{"formula": "Pd2B", "sg": "Pnnm, No. 58", "case": "substitutional Bi impurity at the Pd site (Bi_Pd), site fraction 1/16", "xc": "HISS", "density of states within about 0.4 eV of the Fermi level [states/eV per atom]": 0.193}
{"formula": "TaHfTiSe6", "sg": "P1, No. 1", "case": "neutral vacancy on the Se sublattice (V_Se) (next to 2 Hf and 1 Ta), 36-atom host supercell", "xc": "rVV10", "density of states within about 0.4 eV of the Fermi level [states/eV per atom]": 0.449}
{"formula": "PuS", "sg": "Fm-3m, No. 225", "xc": "rVV10", "density of states within about 0.4 eV of the Fermi level [states/eV per atom]": 2.900, "spin polarisation near the Fermi level [%]": 90.35, "largest spin moment on one atom [μB]": 5.021}
{"formula": "Cu3Au13", "sg": "Amm2, No. 38", "xc": "r2SCAN-L", "density of states within about 0.4 eV of the Fermi level [states/eV per atom]": 0.271}
{"formula": "Ni2Sc", "sg": "Fd-3m, No. 227", "case": "substitutional Hf impurity at the Sc site (Hf_Sc), site fraction 1/8", "xc": "revTPSS", "remark": "doubtful: the average over energy may be far from the value at the Fermi level itself, and can even change the other way", "density of states within about 0.4 eV of the Fermi level [states/eV per atom]": 0.785}
{"formula": "Heusler Co2MnGa", "sg": "Fm-3m", "case": "Re substituting for Mn, 12.5% Re", "xc": "PBEsol", "density of states within about 0.4 eV of the Fermi level [states/eV per atom]": 0.602, "spin polarisation near the Fermi level [%]": 62.10, "net spin moment of the cell [μB]": 32.25, "largest spin moment on one atom [μB]": 2.757}
{"formula": "Hf2Si", "sg": "I4/mcm, No. 140", "case": "substitutional Sn impurity at the Si site (Sn_Si), site fraction 1/8", "xc": "HSE06", "density of states within about 0.4 eV of the Fermi level [states/eV per atom]": 0.302}
{"formula": "Sn3Pt2", "sg": "P6_3/mmc, No. 194", "case": "substitutional Pb impurity at the Pt site (Pb_Pt), Pb doping level: 25%", "xc": "SCAN", "density of states within about 0.4 eV of the Fermi level [states/eV per atom]": 0.354}